tungsten(IV) sulfide [P63/mmc] was studied in PBE+D3(BJ), where its lattice constant a equals 3.154 Å, its lattice constant c equals 12.13 Å, its density equals 7.882 g/cm³, its mean distance to the nearest neighbour equals 2.407 Å and its mean distance from S to its 3 nearest neighbours equals 2.407 Å. When it is measured, a = 3.145, c = 12.25 Å (molybdenite) and the density is 7.73 g/cm³.